First-principles data

r2SCAN with a full core hole predicts that an O atom (neighbours In at 2.17 Å (which has 5 O), In at 2.22 Å (5 O), In at 2.28 Å (4 O), In at 2.32 Å (6 O); 3.64 Å from the defect) at an O vacancy (charge 0; the missing O was bonded to 3 In; nearest metals In at 1.5 Å, In at 1.8 Å, In at 3.0 Å, In at 3.6 Å and In at 3.7 Å) in In$_{2}$O$_{3}$ (amorphous) (broadened by 1 eV, energy scale aligned to the experimental peak of ZnO) (remark: not checked against measurements; a learned potential made the glass) has a cross section at the 1st of 2 maxima in the O K-edge NEXAFS spectrum of 1.17 Mb and a maximum cross-section σ$_{max}$ of O K-edge absorption peak 2 of 2 of 0.81 Mb.

HSE06 gives an O vacancy with added H near the interface of amorphous HfO2 on amorphous InGaZn4O7 (0.9 Å into the amorphous InGaZn4O7 from interface 2) (remark: one site in one model; shallow levels aren't counted; the passivant doesn't stay bonded at the defect; a nearby site is lower; a lower state of another sort isn't counted; includes a wider rearrangement of the stack; its depth differs with its charge) a stable charge state at the VBM of amorphous InGaZn$_{4}$O$_{7}$ of 3 e and a stable charge state at the CBM of amorphous InGaZn$_{4}$O$_{7}$ of 2 e.